When the first intermediate in the aqueous oxidation of the Si-P bond of SiH2(OH)-PH2 (a cluster model of phosphorus-doped silicon) by H2SO5 (3 further explicit waters, etchant at 1 mol/L, its parts already together, multistep oxidation; at this point: with the bond whole after the oxidant has split) is calculated with B3LYP-D4/C-PCM, the internuclear distance of the scissile Si–P bond to the leaving group is 2.314 Å.